Computed values

Compound, Symmetry, Method, ΔH_f [eV/atom]
Pd₅B, "P2₁/c, No. 14", PBEsol, -0.2
AgCu2PS4, Pmn21, r²SCAN, -0.3
La₃YO₆, "R-3, No. 148", HSE06, -3.6
ScHf₃N, "Pm-3m, No. 221", r²SCAN, -0.7
Ti₄Ta₂Ge₅, "Ibam, No. 72", r²SCAN, -0.6
Cu₂ZnGeTe₂S₂, "Pmn2₁, No. 31", HSEsol, -0.4
Cu2GaBSe4, I-4, HSE06+D3, -0.4
La₂Ge₃, "P-1, No. 2", r²SCAN, -0.9
Co2Ga2Ge, P-3m1, r²SCAN, -0.1
ilmenite cadmium metastannate, "R-3, No. 148", HSE06, -1.5
CeCuAgIn, "F-43m, No. 216", r²SCAN, -0.3
CuSb, P63/mmc, PBEsol, 0.0
ZrBe₈Sn₇As₁₆, "I-4, No. 82", r2SCANh, -0.3
Zr₄C₃N, "R-3m, No. 166", OFR2, -1.3
Pd2Se3, Pmmn, r2SCAN+rVV10, -0.3
Mg4RuIn8Sn3As16, I-4m2, r2SCAN+rVV10, -0.3